We ran LDA on YCu4Al2 (space group I4/mmm, no. 139) (remark: doubtful: it includes the strain energy of another functional's geometry) and found that its enthalpy of formation is -0.36 eV per atom.
We ran r²SCAN on WSSe (space group Pnma, no. 62) (remark: doubtful: it includes the strain energy of another functional's geometry) and found that its enthalpy of formation is -0.77 eV per atom.
When HfZr6In (space group P-6m2, no. 187) is calculated with HSE06 (remark: doubtful: it includes the strain energy of another functional's geometry), the enthalpy of formation is -0.10 eV per atom.
When Fe3Co2NiGe3 (space group Amm2, no. 38) is calculated with r²SCAN, the enthalpy of formation is -0.02 eV per atom.
We ran PET-OMat-S (machine-learned potential) on BaSr3RhAu (space group Pmm2) and found that its enthalpy of formation is -0.34 eV per atom.
When Zn4CdIn3Ga4 (space group I4mm, no. 107) is calculated with HSE06 (remark: doubtful: it includes the strain energy of another functional's geometry), the enthalpy of formation is 0.07 eV per atom.
We ran HSE06 on MgNi5 (space group Cmmm, no. 65) (remark: doubtful: it includes the strain energy of another functional's geometry) and found that its enthalpy of formation is -0.09 eV per atom.
When CeNi2Si2 (space group I4/mmm, no. 139) is calculated with PBEsol, the enthalpy of formation is -0.84 eV per atom.
We ran LAK on In2ScAg2Pd (space group I4/mmm, no. 139) (remark: doubtful: it includes the strain energy of another functional's geometry) and found that its enthalpy of formation is -0.24 eV per atom.
We ran PBEsol on Ti4GaC2Se (space group P-6m2, no. 187) and found that its enthalpy of formation is -1.00 eV per atom.
We ran LDA on YSc2Al2N5 (space group C2/m, no. 12) (remark: doubtful: it includes the strain energy of another functional's geometry) and found that its enthalpy of formation is -2.06 eV per atom.
When NaMn3O6 (space group C2/m, no. 12) is calculated with r²SCAN (remark: doubtful: it includes the strain energy of another functional's geometry), the enthalpy of formation is -2.05 eV per atom.
We ran r²SCAN on Ba2STe (space group Pmmn) and found that its enthalpy of formation is -2.24 eV per atom.
We ran r²SCAN on Fe2RuB3 (space group R32, no. 155) and found that its enthalpy of formation is -0.04 eV per atom.
We ran r²SCAN on Mg5Pt6Al (space group Immm, no. 71) and found that its enthalpy of formation is -0.96 eV per atom.
We ran OFR2 on CuTeSe (space group P2_13, no. 198) (remark: doubtful: it includes the strain energy of another functional's geometry) and found that its enthalpy of formation is -0.07 eV per atom.